Calculated properties

[r2SCAN meta-GGA] tetragonal Sr2Fe2OS2F2 (I4/mmm): density = 4.62 g/cm³, energy relative to competing phases = 29 meV/atom, cohesive energy per atom = 4.98 eV/atom
[r2SCAN+D4] tetragonal V2Pt3 (I4/mmm): density = 15.97 g/cm³, energy relative to competing phases = 20 meV/atom, Fermi-level density of states = 0.62 per eV per atom
[r2SCAN meta-GGA] tetragonal Fr2TlBr5 (P4/mmm): density = 4.97 g/cm³, energy relative to competing phases = 12 meV/atom
[r2SCAN+rVV10] orthorhombic KCuSc2Se4 (Cmcm): density = 4.66 g/cm³, cohesive energy per atom = 4.62 eV/atom
[r2SCAN meta-GGA] BaAuAs (P63/mmc): density = 8.22 g/cm³, energy relative to competing phases = -148 meV/atom, cohesive energy per atom = 3.86 eV/atom, Fermi-level density of states = 0.04 per eV per atom
[r2SCAN meta-GGA] orthorhombic CrFe2Ge2Sb (Amm2): density = 7.30 g/cm³, cohesive energy per atom = 3.77 eV/atom, Fermi-level density of states = 0.419 per eV per atom
[r2SCAN meta-GGA] monoclinic Li2Mn2Hg13O3 (P2/m): density = 11.02 g/cm³, cohesive energy per atom = 1.86 eV/atom, Fermi-level density of states = 0.26 per eV per atom
[r2SCAN+rVV10] rhombohedral NiBO3 (R-3c): density = 4.80 g/cm³, cohesive energy per atom = 5.77 eV/atom, Fermi-level density of states = 0.12 per eV per atom
[DFT (PBE)] LaGeTaO6 (P312): density = 6.64 g/cm³, energy relative to competing phases = 21 meV/atom, cohesive energy per atom = 6.54 eV/atom
[r2SCAN+D4] triclinic ordered P2Br3Cl4 (P1): density = 2.58 g/cm³, energy relative to competing phases = 30 meV/atom
[r2SCAN+D4] monoclinic CH3PBr2 (Cm): density = 2.42 g/cm³, energy relative to competing phases = 51 meV/atom
[r2SCAN meta-GGA] monoclinic KNiF5 (P21): density = 3.47 g/cm³, energy relative to competing phases = -30 meV/atom, cohesive energy per atom = 3.61 eV/atom